DFT results

formula; space group; method; remark; formation energy referenced to the Pm3̄m phases of CsPbCl₃ and CsPbI₃ [meV atom⁻¹]
PbCsI₂Cl; P4/mmm; rSCAN; doubtful: it includes the strain energy of another functional's geometry; 5.923